Computed values

Q: What does DFT-PBE give for orthorhombic ordered NiGe₀.₅Si₀.₅ (010) (Pmc2₁) (11.5 Å film)?
A: The surface energy γ is 1.90 J m-2.